Computed values

With r²SCAN, we obtain for a neutral Cu vacancy (V_Cu) in Ag2Cu5 (C2/m, No. 12) (Wyckoff position 4i (0.46, 0, 0.28), Cu-rich limit) an unrelaxed defect formation energy of 0.96 eV and a Δμ_tot of 0.0 μ_B.

Calculations on a neutral C vacancy (V_C) in Al8C3N4 (R-3m, No. 166) (6c site (0, 0, 0.19), under C-rich conditions) with r²SCAN yield an unrelaxed defect formation energy of 1.04 eV.

Calculations on a neutral Pt vacancy in Sr3Pt2In2 (Pbcm) (Pt-rich) with r²SCAN yield an unrelaxed defect formation energy of 2.23 eV and a Δμ_tot of 0.0 μ_B.

Calculations on a neutral Ba vacancy (V_Ba) in Ba3Ge2B6O16 (P-1, No. 2) (1a site (0, 0, 0), Ba-rich conditions) with r²SCAN yield an unrelaxed defect formation energy of 11.33 eV and a Δμ_tot of 2 μ_B.

Calculations on a neutral In vacancy in Heusler MgNi2In (Fm-3m) (In-rich) with r²SCAN (remark: ends as Ni on In's site beside a vacancy of Ni) yield an unrelaxed defect formation energy of 3.33 eV and a Δμ_tot of 0.0 μ_B.

With r²SCAN, we obtain for a neutral Ba vacancy (V_Ba) in Rh4Ba3Ge4 (I-43m, No. 217) (Ba-rich conditions) an unrelaxed defect formation energy of 2.83 eV and a Δμ_tot of 0.0 μ_B.

Calculations on a neutral Zn vacancy (V_Zn) in barium zincate (BaZnO2) (P3_121, No. 152) (Zn-rich conditions) with r²SCAN yield an unrelaxed defect formation energy of 6.03 eV and a Δμ_tot of 2 μ_B.

Calculations on a neutral Ir vacancy in A15 Ti3Ir (Pm-3n) (Ir-rich) with r²SCAN yield an unrelaxed defect formation energy of 5.49 eV and a Δμ_tot of 0.1 μ_B.

With r²SCAN, we obtain for a neutral Cu vacancy (V_Cu) in sulvanite copper niobium selenide (Cu-rich conditions) an unrelaxed defect formation energy of 1.15 eV.

Calculations on a neutral Rb vacancy (V_Rb) in rubidium neodymium tetraphosphate (RbNdP4O12) (C2/c, No. 15) (Rb-rich conditions) with r²SCAN yield an unrelaxed defect formation energy of 6.31 eV and a change in the non-4f part of the net moment of 1 μ_B.

Calculations on a neutral O vacancy (V_O) in 1212-type Cu2YBa2TlO7 (1c site (0.5, 0.5, 0), under O-rich conditions) with r²SCAN (remark: Another defect let the crystal relax to a form that is 11 meV per atom lower, so the crystal is unstable at 0 K, and these numbers are for the undistorted form) yield an unrelaxed defect formation energy of 2.72 eV and a Δμ_tot of 0.0 μ_B.

With r²SCAN, we obtain for a neutral Au vacancy (V_Au) in Au4Cr (I4/m, No. 87) (Au-rich conditions) an unrelaxed defect formation energy of 0.93 eV and a Δμ_tot of 0.0 μ_B.

With r²SCAN, we obtain for a neutral Ag vacancy (V_Ag) in In2CuAgS4 (I-4, No. 82) (Ag-rich conditions) an unrelaxed defect formation energy of 0.83 eV.

With r²SCAN, we obtain for a neutral Mn vacancy (V_Mn) in Mn5Ge2 (Ibam, No. 72) (4a site (0, 0, 0.25), Mn-rich conditions) an unrelaxed defect formation energy of 0.67 eV and a Δμ_tot of 0.1 μ_B.

Calculations on a neutral Co vacancy (V_Co) in tetracobalt nitride (Co4N) (Pm-3m, No. 221) (1a site (0, 0, 0), Co-rich conditions) with r²SCAN yield an unrelaxed defect formation energy of 0.73 eV and a Δμ_tot of -1.4 μ_B.

Calculations on a neutral Cs vacancy in Cs5U2S4ICl8 (Immm) (site 2a at 0 0 0, Cs-rich) with r2SCAN+rVV10 yield an unrelaxed defect formation energy of 4.10 eV.

With r²SCAN, we obtain for a neutral K vacancy (V_K) in KLiWO4·H2O (Pbca, No. 61) (K-rich conditions) an unrelaxed defect formation energy of 6.45 eV and a Δμ_tot of 1 μ_B.

Calculations on a neutral Al vacancy (V_Al) in rhombohedral lanthanum aluminate (Al-rich conditions) with r²SCAN yield an unrelaxed defect formation energy of 14.35 eV and a Δμ_tot of 1 μ_B.

With r²SCAN, we obtain for a neutral Ga vacancy (V_Ga) in GaMgY (P-62m, No. 189) (1a site (0, 0, 0), Ga-rich conditions) an unrelaxed defect formation energy of 2.56 eV.

With r²SCAN, we obtain for a neutral O vacancy (V_O) in BiNd2O2 (I4/mmm, No. 139) (O-rich conditions) an unrelaxed defect formation energy of 6.33 eV.

With r²SCAN, we obtain for a neutral P vacancy (V_P) in Co12Ca2P7 (P-6, No. 174) (1e site (2/3, 1/3, 0), P-rich limit) an unrelaxed defect formation energy of 3.61 eV and a Δμ_tot of 1.3 μ_B.

Calculations on a neutral As vacancy (V_As) in MgSiAsP (Cc, No. 9) (As-rich conditions) with r²SCAN yield an unrelaxed defect formation energy of 3.42 eV and a Δμ_tot of 1 μ_B.

Calculations on a neutral W vacancy (V_W) in WTa (Fd-3m, No. 227) (W-rich conditions) with r²SCAN yield an unrelaxed defect formation energy of 4.84 eV and a Δμ_tot of 0.0 μ_B.

With r2SCAN+rVV10, we obtain for a neutral Se vacancy (V_Se) in Mg3TeSe2 (Cc, No. 9) (4a site (0.39, 0.42, 0.13), Se-rich conditions) an unrelaxed defect formation energy of 4.87 eV and a Δμ_tot of 0.0 μ_B.